- a-SiO2 with OH coverage of 4.1 nm⁻², O atom (in C7H6O; bonded to C, and to Si of the surface; accepting an H bond from O) of reacted benzaldehyde (inserted into a surface Si-O bond), coverage 0.69 × 10¹⁴ cm⁻²: r2SCAN ΔSCF on r2SCAN+rVV10 geometries (remark: its lab check passed, but had no case like this; one small patch, and a learned potential made the glass; the surface is metastable, as it has a lower form; other products may be lower) BE(O 1s) relative to E_vac of the surface prior to adsorption (single-line experimental calibration) 538.41 eV, oxygen 1s core-electron binding energy shift (ΔCEBE) from the same level in the substrate 0.20 eV, initial-state contribution to the O 1s core-level shift relative to the substrate peak 0.51 eV, final-state (screening) contribution to the O 1s binding energy shift from the substrate line -0.31 eV
- bare α-Al2O3(0001), surface O atom (bonded to 3 Al, and to W of the adsorbate; 0.1 Å above the adsorbate-free surface's top heavy atom) beside intact adsorbed W(NtBu)2(NMe2)2, coverage 0.73 per nm²: r2SCAN ΔSCF on r2SCAN+rVV10 geometries (remark: its lab check passed, but had no case like this) BE(O 1s) relative to E_vac of the surface prior to adsorption (single-line experimental calibration) 535.64 eV, oxygen 1s core-electron binding energy shift (ΔCEBE) from the same level in the substrate 0.30 eV, initial-state contribution to the O 1s core-level shift relative to the substrate peak 0.66 eV, final-state (screening) contribution to the O 1s binding energy shift from the substrate line -0.36 eV
- hydroxylated monoclinic HfO2(-111), with 2.3 terminal OH and 2.3 bridging OH per nm², surface O atom (bonded to Hf, and to Si of the adsorbate; accepting an H bond from O; level with the adsorbate-free surface's top heavy atom) beside the adsorbed product of the step O-H* + SiPh(OMe)3 → O-SiPh(OMe)2* + MeOH, coverage 0.76 per nm²: r2SCAN ΔSCF on r2SCAN+rVV10 geometries (remark: its lab check passed, but had no case like this; the product may have lower forms) BE(O 1s) relative to E_vac of the surface prior to adsorption (single-line experimental calibration) 535.18 eV, oxygen 1s core-electron binding energy shift (ΔCEBE) from the same level in the substrate -0.02 eV, initial-state contribution to the O 1s core-level shift relative to the substrate peak -0.58 eV, final-state (screening) contribution to the O 1s binding energy shift from the substrate line 0.56 eV